First-principles data

At the r²SCAN level, Pb on the Sc site (Pb_Sc) in InScN2 (space group R-3m) (on 1 of 7 sublattice sites) (remark: doubtful: it includes the strain energy of another functional's geometry) shows a substitution energy of 7.06 eV.
At the r2SCAN+SOC level, Cl substituting for S (site 4 of 5) in ZnS (space group Cm) (1 in 15) (remark: doubtful: it includes the strain energy of another functional's geometry) shows a substitution energy of 2.07 eV.
According to r2SCAN+rVV10, Ge on the Sb site (Ge_Sb) in In4P2AsSb (space group P1) (on 1 of 4 sublattice sites) (remark: doubtful: it includes the strain energy of another functional's geometry) has a substitution energy of 0.84 eV.
At the r²SCAN level, Hf on the Nb site (Hf_Nb) (site 1 of 2) in VNb2Ta3C3 (space group P3m1) (on 1 of 8 sublattice sites) shows a substitution energy of -0.10 eV.
At the PET-OMat-S (machine-learned potential) level, Bi on the Ge site (Bi_Ge) in ZrGeO4 (zirconium germanate) (space group P4/nbm) (on 1 of 4 sublattice sites) shows a substitution energy of 3.35 eV.
At the LDA level, Pd on the Ag site (Pd_Ag) in L12 Au3Ag (space group Pm-3m) (on 1 of 8 sublattice sites) (remark: doubtful: it includes the strain energy of another functional's geometry) shows a substitution energy of -0.04 eV.
At the PW91 level, Ni on the Co site (Ni_Co) in CuCoSi4 (space group R-3m) (on 1 of 4 sublattice sites) (remark: doubtful: it includes the strain energy of another functional's geometry) shows a substitution energy of 0.51 eV.
At the r²SCAN level, Sb on the Ge site (Sb_Ge) in GeSi2C2Sn (space group P3m1) (on 1 of 9 sublattice sites) shows a substitution energy of 1.66 eV.
At the PET-OMat-S (machine-learned potential) level, Cl on the Se site (Cl_Se) in NbMoS2Se2 (space group P-6m2) (on 1 of 8 sublattice sites) (remark: doubtful: it includes the strain energy of another functional's geometry) shows a substitution energy of -1.18 eV.
At the PET-OMat-S (machine-learned potential) level, Pd substituting for Pt in CoPtNiAl3 (space group C2/m) (1 in 4) shows a substitution energy of 0.25 eV.
According to PET-OMat-S (machine-learned potential), Ta on the Th site (Ta_Th) in zircon-type thorium germanate (on 1 of 6 sublattice sites) has a substitution energy of 5.46 eV.
According to r2SCAN+D3(BJ), Y on the Sc site (Y_Sc) (site 4 of 4) in InSc7N8 (space group C2/m) (on 1 of 21 sublattice sites) has a substitution energy of 0.86 eV.
According to r2SCAN+D3(BJ), Au on the Pd site (Au_Pd) in PdS2 (palladium disulfide) (space group Pbca) (on 1 of 8 sublattice sites) (remark: doubtful: it includes the strain energy of another functional's geometry) has a substitution energy of 1.40 eV.
According to GGA-PBE, Hg on the Al site (Hg_Al) (next to 1 As and 3 Sb) in Al3Sb2As (space group P3m1) (on 1 of 12 sublattice sites) has a substitution energy of 1.16 eV.
At the GGA-PBE level, Pb on the Ga site (Pb_Ga) (6-fold site) in GaInSb2 (space group Cm) (on 1 of 8 sublattice sites) (remark: doubtful: it includes the strain energy of another functional's geometry) shows a substitution energy of 0.08 eV.
At the PBE+D3(BJ) level, Cl substituting for S (site 2 of 3) in Cd5ZnS5Se (space group P2) (1 in 10) (remark: doubtful: it includes the strain energy of another functional's geometry) shows a substitution energy of 0.66 eV.
At the LDA level, Sb on the Sn site (Sb_Sn) (site 2 of 2) in Sn3GeO8 (space group Immm) (on 1 of 6 sublattice sites) (remark: doubtful) shows a substitution energy of 1.42 eV.
At the r2SCAN+SOC level, Ta on the Th site (Ta_Th) in Ga2Th (space group P6/mmm) (on 1 of 8 sublattice sites) (remark: doubtful: it includes the strain energy of another functional's geometry) shows a substitution energy of 3.79 eV.
According to GGA-PBE, W substituting for Mo (site 1 of 2) in MoN (space group P63/mmc) (1 in 16) has a substitution energy of 0.21 eV.
At the PET-MAD-S 1.6+D3(BJ) (machine-learned potential) level, Br on the Se site (Br_Se) in CdI2-type tin diselenide (on 1 of 18 sublattice sites) shows a substitution energy of -0.92 eV.
According to r2SCAN+rVV10, Hg on the In site (Hg_In) in SnInAg6 (space group Pmm2) (on 1 of 4 sublattice sites) has a substitution energy of -0.06 eV.
According to PET-OMat-S+D3(BJ) (machine-learned potential), Cd on the Al site (Cd_Al) (site 1 of 3) in AlInN2 (space group P3m1) (on 1 of 9 sublattice sites) has a substitution energy of 4.10 eV.
At the MACE-MPA-0+D3(BJ) (machine-learned potential) level, Cl substituting for S in Zr2N2S (space group P63/mmc) (1 in 6) shows a substitution energy of 0.34 eV.
At the MACE-MPA-0+D3(BJ) (machine-learned potential) level, C on the B site (C_B) (next to 5 B and 1 P) in B6P (boron subphosphide) (space group R-3m) (on 1 of 24 sublattice sites) shows a substitution energy of 1.82 eV.